{"formula": "GaIn2N3", "sg": "P3m1, No. 156", "case": "neutral N vacancy (site 2 of 6), 36-atom simulation cell, with respect to the elemental phases", "xc": "GGA-PBE", "remark": "doubtful: it includes the strain energy of another functional's geometry", "ΔE_f [eV]": 0.9}
{"formula": "LuO6ScY2", "sg": "R3, No. 146", "case": "neutral Sc antisite on the Y site (site 1 of 2), 30-atom simulation cell, with respect to the elemental phases", "xc": "r2SCAN meta-GGA", "ΔE_f [eV]": 0.3}
{"formula": "As3GaIn2", "sg": "I-4m2, No. 119", "case": "neutral As vacancy (next to 4 In), 30-atom simulation cell, with respect to the elemental phases", "xc": "PET-OMAD-S (machine-learned potential)", "ΔE_f [eV]": 2.0}
{"formula": "Al5As5Ga2P2", "sg": "Cm, No. 8", "case": "neutral As vacancy (site 1 of 5), 42-atom simulation cell, with respect to the elemental phases", "xc": "GGA-PBE", "ΔE_f [eV]": 3.9}
{"formula": "Co4NbTa", "sg": "F-43m, No. 216", "case": "neutral Ta vacancy, 24-atom simulation cell, with respect to the elemental phases", "xc": "MACE-MPA-0 (machine-learned potential)", "ΔE_f [eV]": 2.6}
{"formula": "AgAl", "sg": "P3m1, No. 156", "case": "neutral interstitial H, silver-rich, 32 atoms/cell", "xc": "revTPSS", "remark": "doubtful: it includes the strain energy of another functional's geometry", "ΔE_f [eV]": 0.9}
{"formula": "rock salt MgSe", "sg": "Fm-3m, No. 225", "case": "neutral interstitial O, selenium-rich, 32 atoms/cell", "xc": "r2SCAN meta-GGA", "remark": "doubtful: it includes the strain energy of another functional's geometry", "ΔE_f [eV]": -0.9}
{"formula": "Al2AsP", "sg": "P-4m2", "case": "neutral As vacancy, 32-atom cell, from the pure elements", "xc": "vdW-DF-cx", "remark": "doubtful: it includes the strain energy of another functional's geometry", "ΔE_f [eV]": 3.8}
{"formula": "Sb2Ti3W3", "sg": "R32, No. 155", "case": "neutral W vacancy, 32-atom simulation cell, with respect to the elemental phases", "xc": "GGA-PBEsol", "ΔE_f [eV]": 1.6}
{"formula": "H4CdZnO4", "sg": "P2/m", "case": "neutral O vacancy (3-fold site), 30-atom cell, from the pure elements", "xc": "DFT-LDA", "remark": "doubtful: it includes the strain energy of another functional's geometry", "ΔE_f [eV]": 3.4}
{"formula": "ZnWO4", "sg": "P2/c", "case": "neutral W interstitial, 24-atom cell, from the pure elements", "xc": "GGA-PBEsol", "ΔE_f [eV]": 3.6}
{"formula": "MoSi8W3", "sg": "C2/m, No. 12", "case": "neutral interstitial H, 36-atom simulation cell, with respect to the elemental phases", "xc": "RPBE", "remark": "doubtful: it includes the strain energy of another functional's geometry", "ΔE_f [eV]": 1.7}
{"formula": "CdGa2O6Sn", "sg": "P-3m1, No. 164", "case": "neutral Sn antisite on the Ga site, 30-atom simulation cell, with respect to the elemental phases", "xc": "GGA-PBEsol", "ΔE_f [eV]": 1.3}
{"formula": "KLiMnO2", "sg": "C2/m, No. 12", "case": "neutral O vacancy (5-fold site), 30-atom simulation cell, with respect to the elemental phases", "xc": "r2SCAN meta-GGA", "remark": "doubtful: it includes the strain energy of another functional's geometry", "ΔE_f [eV]": 5.8}
{"formula": "BNaPt3", "sg": "P6/mmm, No. 191", "case": "neutral B vacancy, 30-atom simulation cell, with respect to the elemental phases", "xc": "r2SCAN meta-GGA", "ΔE_f [eV]": 1.9}
{"formula": "AuGaSc2Te5", "sg": "P3m1, No. 156", "case": "neutral Te vacancy (site 3 of 5), 36-atom simulation cell, with respect to the elemental phases", "xc": "rev-vdW-DF2", "ΔE_f [eV]": 1.6}
{"formula": "In7As6Sb", "sg": "I-4m2", "case": "neutral As-on-In antisite (site 4 of 4), 28-atom cell, from the pure elements", "xc": "r2SCAN meta-GGA", "ΔE_f [eV]": 1.8}
{"formula": "Ga2TeSe", "sg": "P3m1", "case": "neutral Cu interstitial, 48-atom cell, from the pure elements", "xc": "optB88-vdW", "remark": "doubtful: it includes the strain energy of another functional's geometry", "ΔE_f [eV]": 1.9}
{"formula": "2H-SiC", "sg": "P63mc", "case": "neutral Si vacancy, 36-atom cell, Si-rich", "xc": "PET-OMat-S (machine-learned potential)", "ΔE_f [eV]": 7.6}
{"formula": "ZrSSe", "case": "neutral Se vacancy (site 2 of 3) in a sheet, 24-atom cell, from the pure elements", "xc": "DFT-LDA", "remark": "doubtful: it includes the strain energy of another functional's geometry", "ΔE_f [eV]": 2.5}
{"formula": "As2GaIn2Sb", "sg": "P3m1, No. 156", "case": "neutral As antisite on the Sb site, 24-atom simulation cell, with respect to the elemental phases", "xc": "PET-OMat-S (machine-learned potential)", "ΔE_f [eV]": -0.4}
{"formula": "HfSi4Ti3", "sg": "Pm, No. 6", "case": "neutral Si self-interstitial, 32-atom simulation cell, with respect to the elemental phases", "xc": "PET-OMAD-S (machine-learned potential)", "ΔE_f [eV]": 3.4}
{"formula": "SnGe3", "sg": "P3m1", "case": "neutral Ge vacancy (site 2 of 9), 36-atom cell, Sn-rich", "xc": "GGA-PBEsol", "ΔE_f [eV]": 2.0}
{"formula": "In2Ga3P3As2", "sg": "Cm", "case": "neutral In-on-Ga antisite (next to 1 As and 3 P), 30-atom cell, from the pure elements", "xc": "MACE-MPA-0 (machine-learned potential)", "ΔE_f [eV]": 0.3}
{"formula": "BiSb3Se2Te4", "sg": "P1, No. 1", "case": "neutral Bi antisite on the Sb site (site 1 of 3), 30-atom simulation cell, with respect to the elemental phases", "xc": "PBE+D3(BJ)", "ΔE_f [eV]": -0.3}
{"formula": "SiO2", "sg": "P1", "case": "neutral H interstitial, 24-atom cell, Si-rich", "xc": "GGA-PBE", "ΔE_f [eV]": 2.3}
{"formula": "CdNiO2", "sg": "R-3m, No. 166", "case": "neutral Ni vacancy, 32-atom simulation cell, with respect to the elemental phases", "xc": "GGA-PBE", "ΔE_f [eV]": 1.5}
{"formula": "Ir3O8Ru", "sg": "Cmmm, No. 65", "case": "neutral O vacancy (site 1 of 3), 24-atom simulation cell, with respect to the elemental phases", "xc": "MACE-MPA-0 (machine-learned potential)", "ΔE_f [eV]": 3.8}
{"formula": "rutile HfO2", "sg": "P42/mnm, No. 136", "case": "neutral O self-interstitial, oxygen-rich, 24 atoms/cell", "xc": "MACE-MPA-0 (machine-learned potential)", "ΔE_f [eV]": 1.6}
{"formula": "Ga3InO6", "sg": "Cm, No. 8", "case": "neutral O vacancy (site 3 of 6), 30-atom simulation cell, with respect to the elemental phases", "xc": "GGA-PBE", "ΔE_f [eV]": 4.0}
{"formula": "BiNa2NbO6", "sg": "R3, No. 146", "case": "neutral O vacancy (site 1 of 2), 30-atom simulation cell, with respect to the elemental phases", "xc": "GGA-PBE", "remark": "doubtful: it includes the strain energy of another functional's geometry", "ΔE_f [eV]": 0.3}
{"formula": "As2GaIn3P2", "sg": "Amm2, No. 38", "case": "neutral Ga antisite on the In site (site 2 of 2), 32-atom simulation cell, with respect to the elemental phases", "xc": "GGA-PBEsol", "ΔE_f [eV]": -0.2}